We ran r²SCAN on Sc4Zn3In (space group R-3m) and found that its real part of the dielectric function at 633 nm is -0.05 and its imaginary part of the dielectric function at 633 nm is 20.
When CoPt2Te6 (space group C2/m, No. 12) is calculated with r²SCAN+rVV10, the real part of the dielectric function at 633 nm is 7.8 and the imaginary part of the dielectric function at 633 nm is 19.
We ran r²SCAN on Hf4PtZn3 (space group Pmm2, No. 25) and found that its real part of the dielectric function at 633 nm is -3.6 and its imaginary part of the dielectric function at 633 nm is 13.
When Ag2CoY5 (space group Pbam, No. 55) is calculated with r²SCAN, the real part of the dielectric function at 633 nm is -4.0 and the imaginary part of the dielectric function at 633 nm is 17.
When CuLa2NiZn4 (space group Amm2, No. 38) is calculated with r²SCAN, the real part of the dielectric function at 633 nm is -1.5 and the imaginary part of the dielectric function at 633 nm is 29.
When CuPdSb2Sr (space group P4/nmm, No. 129) is calculated with r²SCAN, the real part of the dielectric function at 633 nm is -0.01 and the imaginary part of the dielectric function at 633 nm is 5.1.
We ran r²SCAN on Au2Pd2Si4Sr3 (space group Immm, No. 71) and found that its real part of the dielectric function at 633 nm is -6.0 and its imaginary part of the dielectric function at 633 nm is 9.8.
We ran r²SCAN on AgAl3Sr2Zn4 (space group P-4m2, No. 115) and found that its real part of the dielectric function at 633 nm is -9.0 and its imaginary part of the dielectric function at 633 nm is 17.